Calculated properties

Compound & Space group & Functional & Result \\
\hline
Ba₃AlSn₃ & C2/m, no. 12 & DFT (r2SCAN) & mean Bader basin volume (Ba) 31.9 Å³; mean Bader basin volume (Al) 21.7 Å³; mean Bader basin volume (Sn) 44.9 Å³ \\
Ag₅Zn & Cm, no. 8 & DFT (r2SCAN) & mean Bader basin volume (Ag) 17.3 Å³; mean Bader basin volume (Zn) 13.9 Å³ \\